{"compound": "Sc2Au", "space_group": "Pnma", "method": "r²SCAN", "volume [Å³ per atom]": 21.3}